Formula, Symmetry, Case, Functional, Result, observed
HoSCl, Pmmn, -0.75% uniaxial strain along [001], rev-vdW-DF2, a 4.021 Å; b lattice parameter 5.328 Å; lattice constant c 7.286 Å; mass density 4.946 g cm⁻³; mean nearest-neighbour distance 2.671 Å; min. Ho–1NN distance 2.653 Å, -
CuAl2O4 spinel, -, -1% axial strain in the [111] direction, PBEsol, a 8.075 Å; mass density 4.581 g cm⁻³; mean nearest-neighbour distance 1.914 Å; min. O–1NN distance 1.907 Å; maximum first-shell bond length around oxygen 1.948 Å; ⟨ε⊥⟩ 0.327 %, "unstrained CuAl2O4 (H1_1 (spinel type), Fd-3m): a = 8.09 Å (diffraction); unstrained CuAl2O4 (spinel, Fd-3m): density = 4.625 g/cm³ (X-ray density)"
Sr2YO3F, "P4/nmm, tetragonal", -, PBEsol, effective mass of electrons 0.44 m_e, -
Ni5Ge, C2/m, -, vdW-DF2, total magnetic moment per atom 0.12 μB/atom, -